First-principles data

Formula	Symmetry	Theory	Result
BaCaAuBi	F-43m	PET-OMAD-S (machine-learned potential)	lowest optical phonon frequency at Γ (imaginary shown as negative) 35.16 cm-1
YZrPb	P4/nmm	GAM	density of states within about 0.4 eV of the Fermi energy 0.957 states/eV per atom